First-principles data

Formula & System & Method & Remark & Principal ¹³⁹La hyperfine value (smallest in size) [MHz] & Principal ¹³⁹La hyperfine value (middle in size) [MHz] & Principal ¹³⁹La hyperfine value (largest in size) [MHz] \\
\hline
hexagonal lanthanum sesquioxide & Zn incorporated on the La sublattice, charge -2, spin 1/2, about Cs symmetry, nucleus: La with 7 O at 2.38 to 2.82 Å, 3.73 Å from the atom with the most spin, mean of 3 alike & HSE06 & this charge is never the stable one; the isotropic part lacks core polarization & 28.9 & 29.2 & 44.0 \\